First-principles data

ordered Zn0.75Cd0.25Te0.75Se0.25 [R3m] by r²SCAN => cell volume per atom 28.6 A^3/atom
antifluorite dilithium selenide [Fm-3m], (110) surface, 17.0 Å slab by r²SCAN => average nearest-neighbor distance 2.556 Å, extent of the slab's atomic coordinates along the surface normal 14.79 Å, smallest interatomic separation 2.498 Å
ordered MoSe0.5Te1.5 [Pmm2] by rev-vdW-DF2 => directionally averaged hole effective mass (harmonic mean) 1.513 mₑ
rhombohedral perovskite BiAlO3, (11-20) surface, 5.4 Å slab by PBE+D4 (remark: doubtful: it includes the strain energy of another functional's geometry) => surface energy 1.06 J/m²